Computed values

1. TaPt (P4/nmm): EAM (force field) (remark: doubtful: it relaxed to a cell whose proportions differ from the given one's by over 8%) V/N 17 Å³/atom
2. RbCu3OSe (P3m1): r2SCAN (remark: without LO-TO splitting) top zone-centre optical mode 558 cm-1
3. Cs2Cd2SSe2 (C2/m), +1% equibiaxial strain in (100): HSE06 lowest zone-center optical phonon frequency (negative if imaginary) 28.90 cm-1
4. Zn2CdC3N6 (C2/m): PET-OMat-S (machine-learned potential) polycrystalline shear wave velocity 2.599 km s⁻¹, elastic Debye temperature θ_D 381.9 K